Simulation summary

Formula & System & Theory & Remark & z(C) − z(top atoms of clean surface) [Å] & Closest carbon–nickel contact distance [Å] & Closest carbon–silicon contact distance [Å] & AIM atomic charge q_C [e] \\
\hline
transition state for diffusion of C into the Ni-terminated δ-Ni2Si(100) surface & axes b < a < c, 1.9 C atoms/nm², between its most stable site on the surface and that up to 2.15 Å deep & rev-vdW-DF2 & the highest saddle may be that of a move along the surface & 0.28 & 1.88 & 1.91 & -1.04 \\